When AlAs6Ga3In2 (space group P31m, #157) is calculated with PBE+D3, the ΔE_mix vs. P3m1 InGaAs2 and P3m1 AlGaAs2 is -5.208 meV per atom.

We ran r2SCAN on AlAs8Ga4In3 (space group P3m1, #156) (remark: doubtful: it includes the strain energy of another functional's geometry) and found that its ΔE_mix vs. P3m1 InGaAs2 and P3m1 AlGaAs2 is 0.056 meV per atom.

We ran PBE on AlInGa2As4 (space group Pm) and found that its ΔE_mix vs. P3m1 InGaAs2 and P3m1 AlGaAs2 is 0.669 meV per atom.